We ran RPBE//r2SCAN+rVV10 on the reaction Al(CH3)2* + F* → Al vacancy + AlF(CH3)2(g) at a top Al atom (originally bonded to 3 O and 3 F) on fluorinated α-Al2O3(0001) with 15.3×10¹⁴ F/cm² (surface unit cell of 1.37 nm²) (remark: not checked against measurements) and found that its ΔE_des of the etch product is -0.39 eV.
When the reaction Hf(C2H5)* + 3 F* → Hf vacancy + HfF3(C2H5)(g) at a top Hf atom (originally bonded to already come out onto the surface, 6.3 Å from its site, and has 6 F) on fluorinated monoclinic HfO2(-111), with 18.3 F per nm² (in a rebuilt form of the surface, 1.31 nm² cell) is calculated with RPBE//r2SCAN+rVV10 (remark: not checked against measurements; the surface has many rebuilt forms, and lower ones may exist; the surface is metastable, as it has a lower form), the ΔE_des of the etch product is 0.85 eV.
When the reaction AlBr2* + F* → Al vacancy + AlFBr2(g) at a top Al atom (originally bonded to 5 F) on α-AlF3(01-12) at the pentacoordinated surface site (surface unit cell of 1.92 nm²) is calculated with RPBE//r2SCAN+rVV10 (remark: not checked against measurements; a state may be metastable), the ΔE_des of the etch product is 1.48 eV.
We ran RPBE//r2SCAN+rVV10 on the reaction Hf(SCH3)2* + 2 F* → Hf vacancy + HfF2(SCH3)2(g) at a top Hf atom (originally bonded to 6 F) on HfF4(100) (1.52 nm² cell) (remark: not checked against measurements; a state may be metastable) and found that its ΔE_des of the etch product is 0.79 eV.